We ran PBEsol on an atomically thin sheet of SnGe₄S₇Se₃ (remark: doubtful) and found that its electron affinity is 5.70 eV.
We ran rVV10 on an atomically thin sheet of MoSeTe in P3̄m1 (1 layer) (remark: doubtful) and found that its electron affinity is 3.53 eV.
We ran PBE on the (001) surface of SrLaI4 in C2/c (6.2 Å film) and found that its electron affinity is 2.59 eV.
When MgCdSSe(112̄0) surface in P3m1 (4.2 Å film) is calculated with PBEsol, the electron affinity is 3.59 eV.